formula	system	theory	remark	energy of the uncleaved crystal above the bulk monoclinic phase (space group P21/c) [meV per cation]
a free-standing (111) film of 5 cation layers cut from polar orthorhombic (Pca21) HfO2	polar axis c, 1×2 cell, with 3 × (OH⁻ added on the positive face and H⁺ added on the negative face) per 90 Å² cell	one-shot HSE06 on r2SCAN+rVV10 orbitals and geometries	not checked against measurements	71.9
T-phase (P42/nmc) Hf0.5Zr0.5O2 (001) film with 6 layers of metal ions and vacuum on both sides	hkl relative to a 3.6 Å × 3.6 Å × 5.2 Å cell, alternating Hf and Zr cation planes, each surface covered with 1 HF per 26 Å² cell	HSE06 on r2SCAN+rVV10 geometries	not checked against measurements	124.3
Pbcn ZrO2 (001) slab in vacuum (8 cation layers)	bare slab, Miller indices for a 5.0 × 5.6 × 5.2 Å cell	one-shot HSE06 on r2SCAN+rVV10 orbitals and geometries	not checked against measurements	108.6